HSE06 on r2SCAN+rVV10 geometries gives zirconium-doped, cation-deficient Al0.75Sc0.25N, hexagonal BN-like polymorph with planarity enforced, 6.25% dopant and 2.08% compensating vacancies on cation sites (epitaxially strained to the (0001) plane of the wurtzite phase at -1% biaxial strain, single Al32Sc12Zr3N48 SQS) (remark: this method missed its lab check) a computed band gap (counting any defect levels) of 2.68 eV.